vdW-DF2 predicts that a (311)-oriented surface of fluorite-type AuAl2 (12.7 Å film) has an E_vac − EF of 4.84 eV.
DFT-LDA gives a (010)-oriented surface of Y6Rh5Cu intermetallic (space group Cmmm) (7.2 Å film) an E_vac − EF of 3.29 eV.
GGA-PBEsol gives a (010)-oriented surface of scandium zirconium cobalt silicide (ScZrCoSi2) (space group C2/m) (7.7 Å film) an E_vac − EF of 4.19 eV.
GGA-PBEsol predicts that a (010)-oriented surface of zirconium sulfide (Zr2S3) (space group C2/m) (16.1 Å film) has an E_vac − EF of 4.19 eV.
r2SCAN meta-GGA predicts that a (110)-oriented surface of tetragonal CeC2 (space group I4/mmm) (10.5 Å film) has an E_vac − EF of 2.46 eV. As measured, CeC2 (I4/mmm) has a work function of 2.49 eV.
r2SCAN meta-GGA gives a (110)-oriented surface of Ta2Mo3 intermetallic (space group P4/mmm) (6.7 Å film) an E_vac − EF of 4.69 eV.
DFT-LDA predicts that a (11-20)-oriented surface of lithium strontium zinc fluoride (LiSrZnF6) (space group P312) (7.7 Å film) has an E_vac − EF of 8.90 eV.
HSE06 hybrid DFT predicts that a (10-10)-oriented surface of Mg2Ag3In intermetallic (space group P-3m1) (16.2 Å film) has an E_vac − EF of 3.68 eV.
DFT-LDA predicts that the (311) surface of NbRh3 (space group Pm-3m) (3.5 Å film) has an E_vac − EF of 4.42 eV.
r2SCAN meta-GGA gives the (010) surface of V2Mo13 (space group P-1) (12.7 Å film) an E_vac − EF of 4.04 eV.
r2SCAN meta-GGA gives a (110)-oriented surface of Y8Al intermetallic (space group I4/mmm) (14.8 Å film) an E_vac − EF of 3.07 eV.
GGA-PBEsol gives a (001)-oriented surface of ScPtAl intermetallic (space group Pnma) (15.0 Å film) an E_vac − EF of 3.62 eV.
GGA-PBEsol predicts that a (100) slab of LuAu3 intermetallic (about 7 Å thick, with Cu for the outermost Au) has an E_vac − EF of 3.90 eV.
HSE06 hybrid DFT gives a (11-20)-oriented surface of MnCuGa intermetallic (space group P-6m2) (6.1 Å film) an E_vac − EF of 4.43 eV.
rev-vdW-DF2 gives a freestanding sheet of niobium titanium tin sulfide (NbTi2SnS8) (space group C2) (2 layers) an E_vac − EF of 5.96 eV.
GGA-PBEsol predicts that a (100)-oriented surface of paramontroseite VO2 (13.9 Å film) has an E_vac − EF of 5.68 eV. In the lab, VO2 (P21/c) shows a work function of 4.81 eV.